Calculated properties

With DFT (r2SCAN), we obtain for Al4Fe3Mn in P4/mmm, #123 a magnetization M of 0.07 μB/atom.
Calculations on BiCa2O6Sc in P21/c, #14 with DFT (r2SCAN) yield a magnetization M of 0.00 μB/atom.
Calculations on Ca3TlN in Pm-3m with rev-vdW-DF2 yield a magnetization M of 0.00 μB/atom.
Calculations on ScSn2 in Cmcm, #63 with DFT (r2SCAN) yield a magnetization M of 0.00 μB/atom.
Calculations on ordered BeTe0.5S0.5 in I-42d, #122 with DFT (r2SCAN) yield a magnetization M of 0.00 μB/atom.
With DFT (r2SCAN), we obtain for AgIn3Y4 in Im-3m, #229 a magnetization M of 0.00 μB/atom.
With DFT (r2SCAN), we obtain for CoNiGa2 in P4/mmm a magnetization M of 0.22 μB/atom.
With r²SCAN+U, we obtain for Ge2O6V in C2/c, #15 a magnetization M of 0.11 μB/atom.